Simulation summary

With SevenNet-0 (machine-learned potential), we obtain for Zr₃CrAl₂C₂ (P3m1) a lowest optical phonon at the zone centre (negative if imaginary) of 60.59 cm⁻¹.

Calculations on ZrPt₆Cu (P4/mmm) with PET-MAD-S 1.6 (machine-learned potential) yield an energy of formation of -0.67 eV per atom.

With mBEEF, we obtain for GaBiSe₂Te (P3m1) ((0001) biaxial strain, ε = -0.8%) a density of states within about 0.2 eV of the Fermi level of 0.051 states/eV per atom.

With r²SCAN+SOC, we obtain for TaTi₃SiC₂ (Cmcm) an energy of formation of -0.89 eV per atom.

Calculations on Cd₃Be₃S₂Se₄ (P3m1) with HSE06 hybrid DFT yield a density of 4.764 g/cm³, a mean distance to the nearest neighbour of 2.308 Å, a lattice constant a of 3.888 Å, a lattice constant c of 19.82 Å and a mean distance from the Be site to its 4 nearest neighbours of 2.295 Å.

Calculations on CaYPt₂Ga (Imm2) with HSE06 hybrid DFT yield an energy of formation of -1.13 eV per atom.

Calculations on Fe₃PtNi₂ (P3m1) (in the unit cell of Ru₃PtNi₂) with r2SCAN meta-GGA yield a density of states within about 0.2 eV of the Fermi level of 1.019 states/eV per atom, a spin polarisation near the Fermi level of -69.60 %, a largest spin moment on one atom of 3.090 μB and an orbital moment of the most magnetic element of 0.056 μB.

Calculations on HfAl₂F₈ (C2/m) with DFT-LDA yield a hole mass (harmonic mean over directions) of 2.004 m_e.

Calculations on Mg3Cu4Ga (I4/mmm) with HSE06 hybrid DFT (remark: without LO-TO splitting) yield a top optical phonon of 290 cm⁻¹.

Calculations on Sc₄MoIr₃ (I4/mmm) with GGA-PBEsol yield an energy of formation of -0.63 eV per atom.

With DFT-LDA, we obtain for IrSeF (P3m1) an energy of formation of -0.76 eV per atom.

With rMS-RPBEl, we obtain for PdHF₆ (C2/m) (remark: doubtful: it includes the strain energy of another functional's geometry) an energy of formation of -0.93 eV per atom.

With HSE06+D3(BJ), we obtain for Na₂H₁₁PO₈ (Pmn2₁) (uniaxial strain ∥ [100]: -1.5%) a computed smallest direct gap of 7.300 eV.

With PET-MAD-S 1.6 (machine-learned potential), we obtain for Hf₆GeAs₂ (P3) a volume of 19.2 Å³ per atom.

With HSE06 hybrid DFT, we obtain for Sc3PtCu2Al3 (P-62m) a computed band gap of 0.00 eV.

Calculations on NaScS2 (R-3m) (+1.5% uniaxial strain along [11-20]) with GGA-PBEsol yield a static permittivity of 15.8.

With PET-OMat-S (machine-learned potential), we obtain for Rb₂Sc₂Bi₂Te (I4/mmm) an elastic constant C44 of 4.54 GPa, a Poisson's ratio (Hill average) of 0.278, a longitudinal speed of sound in a polycrystal of 2.713 km/s, a transverse speed of sound in a polycrystal of 1.504 km/s and an elastic Debye temperature of 146.5 K.

With SOGGA, we obtain for ZrPd2Ga (Fm-3m) an energy of formation of -0.76 eV per atom.

Calculations on NiCu₃Al₃ (R3m) with vdW-DF2 yield a volume of 14.3 Å³ per atom.

With r²SCAN+D3(BJ), we obtain for ordered CdPbS₀.₅SeTe₀.₅ (Amm2) a computed band gap of 1.05 eV.

With r2SCAN meta-GGA, we obtain for Mn2Au10AlIn (I4/mmm) (spins ferromagnetic) an energy of formation of -0.19 eV per atom.

Calculations on LuYAsSb (R3m) (in the unit cell of LaYAsSb) with r2SCAN meta-GGA yield a mean distance to the nearest neighbour of 3.055 Å and a mean distance from the Lu site to its 6 nearest neighbours of 3.076 Å.

With r2SCAN meta-GGA, we obtain for ordered Sr₂PCl₀.₅I₀.₅ (R3̄m) an energy of formation of -1.83 eV per atom.

Calculations on GdKS₂ (R3̄m) with revPBE0 yield a net moment of 1.75 μB per atom.